Within RPBE, diffusion of the Si self-interstitial along the (011) twin boundary in C54 TiSi2 (with a the shortest axis and c the longest) (remark: not checked against measurements) is found to have an E_seg relative to the same defect in bulk TiSi2 (negative = bound) of -1.17 eV.